First-principles data

CuZnO2 [P3m1]; MACE-MPA-0 (machine-learned potential) (remark: without LO-TO splitting); highest-frequency Γ mode without LO–TO splitting: 441 cm^-1
BiIn3O6 [R3], -1.2% biaxial strain in the (11-20) plane; GGA-PBE (remark: doubtful); harmonic average of the effective mass of holes over crystal directions: 2.429 mₑ